Crystal & Symmetry & Method & Result & lab value \\
\hline
CaBe2Ge2 & P4/nmm & DFT-r2SCAN & a-axis resistivity at 300 K 8.4 μΩ cm; ρ (I ∥ c) at 300 K 76 μΩ cm & - \\
Cu2AlS3 & Imm2 & DFT-r2SCAN & a-axis resistivity at 300 K 25 μΩ cm; b-axis resistivity at 300 K 58 μΩ cm; ρ (I ∥ c) at 300 K 49 μΩ cm & - \\
TiAl3 & P63/mmc & DFT-r2SCAN & a-axis resistivity at 300 K 25 μΩ cm; ρ (I ∥ c) at 300 K 20 μΩ cm & TiAl3 (phase not stated): resistivity 16.5 μΩ cm (fused sample) \\
WNiP & P-62m & PBEsol with spin–orbit coupling & a-axis resistivity at 300 K 110 μΩ cm; ρ (I ∥ c) at 300 K 110 μΩ cm & - \\
Y6Mg5In & Cmmm & DFT-r2SCAN & a-axis resistivity at 300 K 40 μΩ cm; b-axis resistivity at 300 K 51 μΩ cm; ρ (I ∥ c) at 300 K 56 μΩ cm & - \\
Rh3Tl2S2 & R-3m & DFT-r2SCAN & a-axis resistivity at 300 K 100 μΩ cm; ρ (I ∥ c) at 300 K 75 μΩ cm & - \\
Zr5C3N2 & R-3m & DFT-r2SCAN & a-axis resistivity at 300 K 12 μΩ cm; ρ (I ∥ c) at 300 K 19 μΩ cm & - \\
ScNiC2 & P4/nmm & DFT-r2SCAN & a-axis resistivity at 300 K 33 μΩ cm; ρ (I ∥ c) at 300 K 31 μΩ cm & - \\
ordered TiSb0.5P0.5 & P6_3/mmc & PBEsol with spin–orbit coupling & a-axis resistivity at 300 K 34 μΩ cm; ρ (I ∥ c) at 300 K 28 μΩ cm & - \\
La3SnTe2 & Immm & DFT-r2SCAN & a-axis resistivity at 300 K 30 μΩ cm; b-axis resistivity at 300 K 26 μΩ cm; ρ (I ∥ c) at 300 K 28 μΩ cm & - \\
HfAu & P4/nmm & PBEsol with spin–orbit coupling & a-axis resistivity at 300 K 15 μΩ cm; ρ (I ∥ c) at 300 K 28 μΩ cm & - \\
YAuSn & P63mc & PBEsol with spin–orbit coupling & a-axis resistivity at 300 K 37 μΩ cm; ρ (I ∥ c) at 300 K 100 μΩ cm & - \\